Computed values

Ag2MgZn3 (Cmcm) / DFT-PBEsol (remark: doubtful: the cell and its end members may not have kept one structure) / alloy formation enthalpy from the P63/mmc parent compounds AgZn2 and AgMg2: -30.91 meV/atom